Task: estimate the r²SCAN result for the (21-30) surface of Ba5Mg18Si13 in P-62m (ending in BaSi over BaMg).
Answer: vacuum work function 2.9 eV